| Compound | Symmetry | Functional | Result |
|---|---|---|---|
| Cs3KTa2Cl12 | P-4m2 | DFT-PBE | density ρ 3.521 g cm⁻³; mean NN distance 2.704 Å; length of lattice vector a 7.426 Å; c-axis length 10.48 Å; average bond length from Cs to its 12 closest atoms 3.731 Å; average bond length from K to its 12 closest atoms 3.670 Å |
| Hf2ZrScSi2Ge2 | Pm | DFT-PBEsol | density ρ 8.226 g cm⁻³; mean NN distance 2.611 Å; average bond length from Zr to its 7 closest atoms 2.785 Å; average bond length from Sc to its 7 closest atoms 2.783 Å |
| Hf4C3N | #221 | DFT-PBE | density ρ 12.82 g cm⁻³; mean NN distance 2.313 Å; length of lattice vector a 4.626 Å; average bond length from N to its 6 closest atoms 2.313 Å; average bond length from C to its 6 closest atoms 2.313 Å |
| ScHfN2 | #123 | DFT-PBE | density ρ 9.033 g cm⁻³; mean NN distance 2.256 Å; average bond length from Hf to its 6 closest atoms 2.261 Å; average bond length from Sc to its 6 closest atoms 2.261 Å |
| ordered GaSb0.75P0.25 | #215 | DFT-PBEsol | density ρ 5.343 g cm⁻³; mean NN distance 2.502 Å; length of lattice vector a 5.942 Å; average bond length from Sb to its 4 closest atoms 2.625 Å; average bond length from P to its 4 closest atoms 2.427 Å |
| ordered Sc0.5Al0.5N | #123 | DFT-PBE | density ρ 4.066 g cm⁻³; mean NN distance 2.166 Å; average bond length from Sc to its 6 closest atoms 2.169 Å; average bond length from Al to its 6 closest atoms 2.169 Å |
| AlTiPr2O6 | #148 | DFT-PBE | density ρ 6.527 g cm⁻³; mean NN distance 2.031 Å; length of lattice vector a 5.483 Å; c-axis length 13.27 Å; average bond length from Ti to its 6 closest atoms 1.989 Å; average bond length from Al to its 6 closest atoms 1.911 Å |
| Al3NiFe2 | #164 | DFT-PBEsol | density ρ 6.067 g cm⁻³; mean NN distance 2.448 Å; length of lattice vector a 4.021 Å; c-axis length 4.912 Å; average bond length from Fe to its 8 closest atoms 2.457 Å; average bond length from Ni to its 8 closest atoms 2.468 Å |